According to HSE06, Cd2SnSe3S (space group Cm) (+1.2% uniaxial strain along [001]) has a m_e* of 0.20 m₀.

At the HSE06 level, SbGaO3 (space group Cm) shows a calculated minimum vertical band gap of 4.318 eV.

At the PBEsol level, Cs₃SO₄F (space group P-43m) shows a static dielectric constant ε_0 of 7.2.

At the RS-DDH level, IrNTe (space group P2₁/c) shows a calculated minimum vertical band gap of 1.433 eV.

At the LDA level, BaHgP (space group P6₃/mmc) shows a volume per atom of 25.6 Å³/atom.

At the r2SCAN level, Cd2Sn2AsSb3 (space group C2) (-0.75% biaxial strain in the (100) plane) shows an E_strain of 0.752 meV atom⁻¹ and an average in-plane normal stress (+ tensile, − compressive) of -0.427 GPa.

At the MACE-MPA-0 (machine-learned potential) level, Fe₃AlInSi₃ (space group P-1) ((001) plane strained biaxially by -2%) shows a volume per atom of 12.6 Å³/atom.

At the r2SCAN level, Zn₃Hg₃S₄Te₂ (space group P3m1) (keeping the Cd₃Hg₃S₄Te₂ lattice) shows a calculated electronic band gap of 0.00 eV.

According to LDA, Mg₂Zn₅Se₂Te₅ (space group R3m) (remark: doubtful: it includes the strain energy of another functional's geometry) has a formation energy of -0.50 eV atom⁻¹.

According to revTPSS, Mg₄HgS₅ (space group R-3m) has a median energy of optical transitions of 5.901 eV.

At the optB86b-vdW+U+SOC level, TmTlTe₂ (space group R-3m) (remark: not the ground state; doubtful: the run may have ended in a false, metastable or unconverged electronic or spin state) shows a calculated electronic band gap of 0.00 eV.

At the SCAN0 level, MgCdZnSe₃ (space group P6₃mc) (at a pressure of 1.5 GPa) shows a calculated electronic band gap of 3.10 eV.

At the r2SCAN+D3(BJ) level, Zr₂I₄BrCl (space group Pm) shows a unit-cell parameter a of 7.173 angstrom, a lattice constant b of 6.460 angstrom, a c of 7.180 angstrom, a density of 4.587 g/cc, a mean distance to the closest neighbouring atom of 2.749 angstrom and a β angle of the conventional unit cell of 118.8 °.

According to r2SCAN+D4, AgBC₄N₄ (space group P-43m) has a m_e* of 2.57 m₀.

At the r2SCAN+D3(BJ) level, WMoS₄ (space group P-6m2) (P-6m2 site ordering, fraction of unlike pairs = 0%) shows a volume per atom of 17.9 Å³/atom.

According to r2SCAN, TiFeIrZn (space group F-43m) (parallel spin configuration) (remark: doubtful) has a volume per atom of 13.7 Å³/atom.

According to SevenNet-0 (machine-learned potential), PdNi2SnIn6 (space group Pm) (remark: doubtful: it relaxed to a cell whose proportions differ from the given one's by over 8%) has a volume per atom of 21.5 Å³/atom.

According to PBEsol, Cu₂ZnCdGa₂S₆ (space group P1) ((001) plane strained biaxially by +1.2%) has a volume per atom of 19.7 Å³/atom.

According to Vashishta (force field), β-cristobalite SiO₂ (space group I-42d) (under +6.75% shear between [100] and [001]) has an E_strain of 4.078 meV atom⁻¹ and a σ_shear of 1.359 GPa.

At the r2SCAN level, Mo₂ZnO₄ (space group Fd-3m) (uniaxial strain ε = +0.75% along [110]) shows a volume per atom of 11.1 Å³/atom.

According to r2SCAN, C14 Laves phase URe₂ (uniaxial strain ε = +1% along [0001]) has a unit-cell parameter a of 5.493 angstrom, a c of 8.233 angstrom, a density of 18.85 g/cc, a mean distance to the closest neighbouring atom of 2.638 angstrom, a d_min(U–first shell) of 2.664 angstrom and a maximum first-shell bond length around uranium of 2.664 angstrom. Measurements on unstrained URe2 (C14, P63/mmc) find a = 5.405 Å (high-temperature form, above 180 C).

According to vdW-DF-cx, HfPtS₄ (space group C2/m) has a m_e* of 0.37 m₀.

At the PET-MAD-S 1.6 (machine-learned potential) level, Hf₂Ti₂IrCu (space group P4/mmm) shows a C44 of 96.94 GPa, a Hill-averaged Poisson ratio of 0.304, a longitudinal wave velocity of the polycrystalline aggregate of 4.413 km s⁻¹, a S-wave velocity of the polycrystalline material of 2.342 km s⁻¹ and a Debye temperature Θ_D from the average sound velocity of 303.3 K.

According to PBEsol, Mn₅Pb₂Al (space group I4/mmm) (remark: doubtful) has a unit-cell parameter a of 4.526 angstrom, a c of 12.06 angstrom and an average nearest-neighbor distance at the 8-coordinate Pb site of 2.866 angstrom.